Calculated properties

[GGA-PBEsol] tetragonal Mg2HgZn2Te5 in #119: bulk modulus = 43 GPa
[MACE-MPA-0 (machine-learned potential)] tetragonal NaAu5Zn in #119: bulk modulus = 88 GPa
[PET-OMat-S (machine-learned potential)] orthorhombic MgHg2Zn2Te5 in #20: bulk modulus = 37 GPa
[Stillinger-Weber (force field)] trigonal Hg3Zn3S4Se2 in #156: bulk modulus = 75 GPa
[r2SCAN meta-GGA] cubic RhCoHgAl in #216 (remark: doubtful: the cells may be in different spin or electronic states, so their differences needn't come from the stated change): bulk modulus = 151 GPa
[SevenNet-0 (machine-learned potential)] trigonal TlCdCrCl6 in #149: bulk modulus = 20 GPa
[GGA-PBEsol] tetragonal Sc2ZrTiCo4 in #123: bulk modulus = 141 GPa
[vdW-DF-C09] rock salt indium monoarsenide in #225, at p = 1 GPa: bulk modulus = 72 GPa [experiment: InAs (rock-salt, Fm-3m): bulk modulus = 40.6 GPa (high-pressure phase, extrapolated to zero pressure, EDXD)]
[GGA-PBEsol] orthorhombic Fe3Se in #63: bulk modulus = 147 GPa
[PET-MAD-S 1.6 (machine-learned potential)] tetragonal CsRbZn2Bi2 in #99: bulk modulus = 15 GPa
[MACE-MPA-0 (machine-learned potential)] cubic NaSrGeNbO6 in #216: bulk modulus = 173 GPa
[GGA-PBEsol] NiAg4 in Immm, on the lattice of AuAg4: bulk modulus = 81 GPa